Simulation summary

Calculations on the Pt<sub>Si</sub> defect in 4H-carborundum in P6<sub>3</sub>mc (4H polytype, charge +1, spin 1/2, on the hexagonal site of Si, about Cs symmetry, nucleus: Si with 4 C at 1.86 to 1.88 Å, 3.15 Å from the atom with the most spin) with HSE06 (remark: the isotropic part lacks core polarization) yield a smallest-magnitude principal value of the ²⁹Si hyperfine tensor of 11.3 MHz, an intermediate-magnitude principal value of the ²⁹Si hyperfine tensor of 13.5 MHz and a largest-magnitude principal component of A(²⁹Si) of 13.9 MHz.